Simulation summary

GGA-PBEsol predicts that a neutral S interstitial in MgHgS2 in I-42d (40-atom cell) has a calculated largest energy gap near the Fermi level of 0.986 eV and a calculated energy gap between occupied and unoccupied states of 0.986 eV.
r²SCAN gives BaAgCuAs2 in P4/nmm a volume per atom of 21.5 Å³/atom.
r²SCAN predicts that a (001) film of CaGaAl2 (about 11 Å thick (on the ordered crystal's own axes)) (remark: doubtful) has an average DOS within approximately ±0.2 eV of the Fermi level of 0.393 states/eV per atom.
HSE predicts that Ta3GaN in Cmcm has a calculated band-gap energy of 0.00 eV.
r2SCAN+D3(BJ) predicts that an ultrathin sheet of Nb3SBr7 in P3m1, #156 (layer number N = 1) has an energy of cleavage of 0.31 J m-2.
AM05 gives a neutral Al vacancy (V_Al) (site 3 of 5) in La2AgAl7 in P-4m2, #115 (simulation box of 40 atoms) an average DOS within approximately ±0.4 eV of the Fermi level of 0.335 states/eV per atom.
HSE predicts that neutral interstitial Zn (Zn_i) in Zn8SSe7 in R3m, #160 (48 atoms per supercell, pure elements as reference) (remark: doubtful: it includes the strain energy of another functional's geometry) has an energy of formation of 3.34 eV.
r²SCAN gives Y5PtAu4(1 0 1) in P4/mmm, #123 (13.9 Å thick film) an average DOS within approximately ±0.2 eV of the Fermi level of 0.599 states/eV per atom.
LDA+SOC predicts that BSe in P-3m1, #164 has a harmonic mean of the directional hole effective masses of 0.597 m₀.
GGA-PBEsol predicts that a Pt atom occupying an Ag lattice site (Pt_Ag) in Pd5AgP in P4/mmm, #123 (site fraction 1/4) has a substitution energy of -0.05 eV.
HSE gives Zr2RhAu6(0 0 1) in C2/m, #12 (12.5 Å thick film) a work function Φ of 4.65 eV.
r²SCAN predicts that Ti4Pt3NiGe4 in P-4m2, #115 has a heat of formation of -0.91 eV per atom.